First-principles data

Q: What does HSE06 hybrid DFT give for cubic trihafnium tetranitride?
A: The net moment is 0.00 μB per atom.

Task: estimate the r2SCAN+rVV10 result for Nb2B2C (P6_3/mmc, hexagonal).
Answer: volume 10.1 Å³ per atom

Task: estimate the r2SCAN meta-GGA result for Ru3WB8 (Pmm2, orthorhombic).
Answer: volume 9.0 Å³ per atom

Task: estimate the vdW-DF3-opt2 result for SnInSeBr (Pmn2_1, orthorhombic).
Answer: net moment 0.00 μB per atom

Q: What does r2SCAN+rVV10 give for HgPt2Te (P-6m2, hexagonal)?
A: The density is 14.54 g/cm³, the energy above competing phases is 92 meV/atom, the cohesive energy is 4.01 eV/atom and the states at Fermi level is 0.53 per eV per atom.

Q: What does r2SCAN+rVV10 give for ordered SiNI0.5Br0.5 (C2, monoclinic)?
A: The highest vibration at Γ, without the longitudinal shift is 959 cm⁻¹, the strongest Raman line between 120 and 400 cm⁻¹ is 171 cm⁻¹, the scattering efficiency of the strongest Raman line between 120 and 400 cm⁻¹ is 347.2 10⁻⁹ per cm and steradian, the scattering efficiency of all the Raman lines between 120 and 400 cm⁻¹, longitudinal ones aside is 682.7 10⁻⁹ per cm and steradian and the share of the strongest Raman line between 120 and 400 cm⁻¹ in the spectrum's area is 29 %.

Task: estimate the HSE06 hybrid DFT result for LuSBr (Pmmn, orthorhombic).
Answer: calculated least direct gap 3.80 eV

Task: estimate the a calculation of effective masses (r2SCAN on HSE06's structure, without spin-orbit coupling) result for Sn3TiBa4O12 (Im-3m, cubic).
Answer: hole mass in the lightest direction 2.08 mₑ, hole mass in the heaviest direction 2.08 mₑ, holes' distance to the next band at their edge 0.00 eV, electrons' least distance to the next band, among the states near their edge 0.47 eV, holes' least distance to the next band, among the states near their edge 0.00 eV and distance from the electrons' edge to the other spin's 0.00 eV

Q: What does DD-RSH-CAM with spin-orbit coupling give for B3 beryllium selenide?
A: The calculated band gap is 3.81 eV.
As measured, it has a band gap of 4.3 eV (adamantine, 300 K).

Task: estimate the r2SCAN meta-GGA result for V5Tl3O14 (P31m, trigonal).
Answer: calculated band gap 2.34 eV

Q: What does rev-vdW-DF2 give for CaCl2-type calcium dibromide (Pnnm, orthorhombic)?
A: The net moment is 0.00 μB per atom.

Task: estimate the r2SCAN meta-GGA result for GaMg2B2 (P6_3/mmc, hexagonal).
Answer: volume 13.3 Å³ per atom